First-principles data

HSE run on ScZrRuAg (P4mm), (110) surface, 9.0 Å film finished: WF = 3.93 eV
rev-vdW-DF2 run on Se2 Ta1 (No. 187) (remark: doubtful: it includes the strain energy of another functional's geometry) finished: E_f = -0.81 eV per atom
BEEF-vdW run on Ga1 Ir3 La2 (No. 166), neutral point defect Ga(Ir), 24-atom cell finished: electronic DOS in a window of about ±0.4 eV centered on the Fermi energy = 0.551 states/eV per atom
HSE run on Cs2AgAuCl2Br4 (I4/mmm), (100) surface, 7.5 Å film finished: theoretical band-gap energy = 2.25 eV
r²SCAN run on MgPd2 (Pnma), (001) surface, 8.1 Å film finished: electronic DOS in a window of about ±0.2 eV centered on the Fermi energy = 0.468 states/eV per atom
HSE run on Ir9 Ni1 V2 (No. 123), neutral point defect Vac(Ir) (site 2 of 4), 48-atom cell, from the pure elements (remark: doubtful: it includes the strain energy of another functional's geometry) finished: formation energy E_f = 3.64 eV
GGA-PBEsol run on Ni4 Zn1 (No. 87), (110) surface plane, 11.7 Å film finished: surface energy γ = 2.81 J/m^2
sX-LDA run on Au1 Ba2 I1 O2 (No. 166) finished: theoretical band-gap energy = 3.49 eV
HSE run on Al1 La2 O1 Sr1 (No. 123), neutral point defect V(O), 30-atom cell finished: electronic DOS in a window of about ±0.4 eV centered on the Fermi energy = 0.429 states/eV per atom
r²SCAN run on TiNb4WC4 (P-1) finished: electronic DOS in a window of about ±0.4 eV centered on the Fermi energy = 0.386 states/eV per atom
LDA run on As3 B5 Sb2 (No. 5), (100) surface plane, 11.7 Å film finished: electron affinity (EA) = 5.15 eV
r²SCAN+rVV10 run on As2 Ba6 Pt1 (No. 2), point defect Co(Pt), 1 in 4 finished: electronic DOS in a window of about ±0.4 eV centered on the Fermi energy = 0.649 states/eV per atom
GGA-PBEsol run on ordered FrBr0.4I0.6 (No. 12), (110) surface plane, 5.1 Å film finished: IP = 5.37 eV
BLYP run on La2CuSn4 (Pm) finished: electronic DOS in a window of about ±0.4 eV centered on the Fermi energy = 0.348 states/eV per atom
optB88-vdW run on Al2 C2 Hf1 Zr3 (No. 156), neutral point defect V(Al) (next to 6 Al and 6 Zr), 32-atom cell, from the pure elements (remark: doubtful: it includes the strain energy of another functional's geometry) finished: formation energy E_f = 2.62 eV
GGA-PBEsol run on Cs1 H1 (No. 194), (10-10) surface plane, 14.9 Å film finished: electron affinity (EA) = 0.50 eV